First-principles data

PET-OMAD-S (machine-learned potential) predicts that silver indium sulfide (#39) has a ΔE vs. I-42d order of 37.44 meV per atom.